| Crystal | Symmetry | Case | Method | Remark | Result |
|---|---|---|---|---|---|
| Al3Ga2In2N7 | Cm, No. 8 | neutral antisite Ga on the Al sublattice (site 1 of 3), vs. pure elements, 28 atoms/cell | HSE06 | - | defect formation energy 1.94 eV |
| GeN8Si2Sn3 | R3m, No. 160 | C on the N site (next to 2 Si and 2 Sn), 1-in-16 replacement | LDA | doubtful: it includes the strain energy of another functional's geometry | substitution energy 3.57 eV |
| hexagonal Ni3Sn | - | Fe on the Sn site, 1-in-6 replacement | PBEsol | - | substitution energy 1.16 eV |
| CdHg2Te3 | F222 | (110) surface, 4.5 Å film | LDA | doubtful | average DOS within approximately ±0.2 eV of the Fermi level 0.329 states/eV per atom |
| Nb5Te4 | I4/m, No. 87 | Se on the Te site, 1-in-12 replacement | rev-vdW-DF2 | doubtful: it includes the strain energy of another functional's geometry | substitution energy -0.70 eV |
| MnSe4Y2 | Fd-3m, No. 227 | neutral Se monovacancy, periodic cell with 28 atoms | HSE06 | doubtful: the moment doesn't fit the electron count, so bands are partly filled on this k-mesh | calculated largest energy gap near the Fermi level 1.306 eV; calculated HOMO-LUMO gap 0.000 eV; M_tot per cell 18.5 μB; highest spin moment of any atom 4.516 μB |
| CdGeO3 | C2/c, No. 15 | (001) facet, 7.9 Å thin film | LDA | - | E_vac − E_VBM 6.79 eV |
| RhRuSnY | F-43m, No. 216 | - | r²SCAN | - | V/N 17.8 Å³ per atom |